Simulation summary

Within r2SCAN, CsAsF6 (R-3) is found to have an electron effective mass of 0.87 m0.